Simulation summary

| crystal | symmetry | case | functional | remark | result |
|---|---|---|---|---|---|
| BC8 Si | - | Nb on a lattice site (Nb_Si), 1 out of 64 | r2SCAN | - | substitution energy 1.84 eV |
| Ti2Hf3C2N3 (010) | Imm2 | 6.7 Å thick film | LDA | - | density of states within about 0.2 eV of the Fermi level 0.285 states/eV per atom |
| Al3TiZr2 | P6_3/mmc | neutral antisite Al on the Zr sublattice (Al_Zr), simulation box of 36 atoms | BEEF-vdW | - | density of states within about 0.4 eV of the Fermi level 0.888 states/eV per atom |
| Ti3NbFe2 | P4/mmm | (110) surface, 8.3 Å film | PBEsol | - | density of states within about 0.2 eV of the Fermi level 0.926 states/eV per atom |
| TiZr2Ba3O9 | P-3m1 | - | RS-DDH | - | computed widest gap near the Fermi level 4.497 eV; computed gap between filled and empty levels 4.497 eV |
| Cu2Ta3 | I4/mmm | neutral Ta vacancy defect (v_Ta) (9-fold site), simulation box of 25 atoms | r2SCAN | - | density of states within about 0.4 eV of the Fermi level 0.633 states/eV per atom |
| orthorhombic CuSrO2 | - | - | BLYP | - | density of states within about 0.4 eV of the Fermi level 0.163 states/eV per atom |
| Sn7Ge9 | P1 | neutral Sn vacancy defect (v_Sn) (site 6 of 7), 32-atom simulation cell, Sn-rich chemical potentials | PET-OMat-S (machine-learned potential) | - | defect formation energy 1.51 eV |
| SnRhAgS4 | Imma | neutral antisite S on the Rh sublattice (S_Rh), 28-atom simulation cell, with respect to the elemental phases | PET-OMAD-S (machine-learned potential) | - | defect formation energy 3.06 eV |
| NiPtMoV | Pmmm | - | HSE06 | - | density of states within about 0.4 eV of the Fermi level 0.610 states/eV per atom |
| InGa2Al4N7 | R3m | neutral Al vacancy (site 4 of 4), 42-atom cell | r2SCAN+D3(BJ)-ATM | doubtful: the moment doesn't fit the electron count, so bands are partly filled on this k-mesh | computed widest gap near the Fermi level 0.644 eV; computed gap between filled and empty levels 0.000 eV |
| InGaNSb | Pmn21 | Si substituting for N, 1 in 8 | LDA | - | density of states within about 0.4 eV of the Fermi level 0.135 states/eV per atom |
| ZnAg2SiTe4 | I-42m | Si-site B (B_Si), 1 out of 5 | r2SCAN+SOC | - | computed widest gap near the Fermi level 0.311 eV; computed gap between filled and empty levels 0.000 eV |
| InCuAu3 | P2_1/c | - | HSE06 | doubtful: it includes the strain energy of another functional's geometry | energy of formation -0.13 eV/atom |
| CaSrNCl | R3m | - | HISS | - | computed smallest direct gap 3.704 eV |
| CuRhScSi2 | I-4m2 | - | PBEsol | - | energy of formation -0.78 eV/atom |